{"formula": "SnTaO3", "sg": "C2", "case": "(100) surface, 10.3 Å film", "xc": "r2SCAN meta-GGA", "γ_surf [J/m^2]": 0.74}
{"formula": "Y3PdZn3Si2 (10-10)", "sg": "#189", "case": "5.9 Å film", "xc": "r2SCAN meta-GGA", "γ_surf [J/m^2]": 1.52}
{"formula": "Ag4Al3", "sg": "R3m", "case": "(11-20) surface, 4.4 Å film", "xc": "EAM (force field)", "γ_surf [J/m^2]": 1.15}
{"formula": "LuAgTe2 (1 0 0)", "sg": "#113", "case": "3.4 Å film", "xc": "r2SCAN meta-GGA", "γ_surf [J/m^2]": 0.58}